Q: What does HSEsol give for Sc2Mo2Cr7Co (Cmm2) (close pair)?
A: The density of states within about 0.4 eV of the Fermi energy is 0.592 states/eV per atom.

Task: estimate the DFT-PBEsol result for a Pb-on-Sn substitution (Pb_Sn) in Nb6FeSn2 (P31m) (substitution level 1/6).
Answer: density of states within about 0.4 eV of the Fermi energy 0.811 states/eV per atom

Task: estimate the r2SCAN+SOC result for a neutral Ga antisite on the C site (Ga_C) in Ti4GaC2 (Cmcm) (simulation box of 42 atoms).
Answer: density of states within about 0.4 eV of the Fermi energy 0.495 states/eV per atom

Q: What does r2SCAN+rVV10 give for a neutral Nb vacancy in TaNbCo4 (P-6m2) (36-atom cell)?
A: The density of states within about 0.4 eV of the Fermi energy is 1.131 states/eV per atom, the DOS spin polarization near EF is -19.50 %, the total spin moment ms of the cell is 40.05 μ_B and the highest spin moment of any atom is 1.737 μ_B.

Task: estimate the DFT (LDA) result for Mg3Y3AgCuZn (P-6).
Answer: density of states within about 0.4 eV of the Fermi energy 0.865 states/eV per atom

Task: estimate the r2SCAN+rVV10 result for a neutral Si vacancy defect (Vac_Si) (site 3 of 3) in ScNiSi3 (Cmmm) (simulation box of 50 atoms).
Answer: density of states within about 0.4 eV of the Fermi energy 0.283 states/eV per atom

Task: estimate the DFT-HSE06 result for V6AlSn (Pm-3).
Answer: density of states within about 0.4 eV of the Fermi energy 1.012 states/eV per atom

Q: What does DFT-r2SCAN give for In3Sn5 (Pmmm)?
A: The density of states within about 0.4 eV of the Fermi energy is 0.499 states/eV per atom.

Task: estimate the DFT-HSE06 result for W substituting for Ta (site 1 of 3) in Hf2Ta5C7 (R-3m) (20% W).
Answer: density of states within about 0.4 eV of the Fermi energy 0.231 states/eV per atom

Task: estimate the DFT-HSE06 result for CaAu2Al (P63/mmc).
Answer: density of states within about 0.4 eV of the Fermi energy 0.304 states/eV per atom

Q: What does AM05 give for Fe2Co3Pd3 (P3m1)?
A: The density of states within about 0.4 eV of the Fermi energy is 1.065 states/eV per atom, the DOS spin polarization near EF is -57.43 % and the highest spin moment of any atom is 2.768 μ_B.

Task: estimate the DFT-PBEsol result for a neutral Hf vacancy defect (Vac_Hf) in HfTa2Nb2C5 (R-3m) (simulation box of 40 atoms).
Answer: density of states within about 0.4 eV of the Fermi energy 0.318 states/eV per atom

Task: estimate the DFT-PBEsol result for a Cu-on-Mn substitution (Cu_Mn) in MnIr2Ga (Fm-3m) (substitution level 1/8).
Answer: density of states within about 0.4 eV of the Fermi energy 0.598 states/eV per atom, DOS spin polarization near EF 68.28 %, total spin moment ms of the cell 26.96 μ_B and highest spin moment of any atom 3.338 μ_B

Q: What does DFT-PBEsol give for a neutral Ga vacancy defect (Vac_Ga) (next to 3 Ga, 3 Hf and 8 Pd) in HfPd3Ga2 (P-3m1) (simulation box of 36 atoms)?
A: The density of states within about 0.4 eV of the Fermi energy is 0.445 states/eV per atom.

Q: What does r2SCAN+SOC give for a neutral Zr antisite on the Hf site (Zr_Hf) in Hf2ZrPd9 (P4/mmm) (simulation box of 24 atoms) (remark: doubtful: the average over energy may be far from the value at the Fermi level itself, and can even change the other way)?
A: The density of states within about 0.4 eV of the Fermi energy is 0.579 states/eV per atom.

Q: What does DFT-r2SCAN give for FePt9Cu2 (P4/mmm) (remark: not the ground state)?
A: The density of states within about 0.4 eV of the Fermi energy is 0.812 states/eV per atom, the DOS spin polarization near EF is -9.17 % and the highest spin moment of any atom is 3.565 μ_B.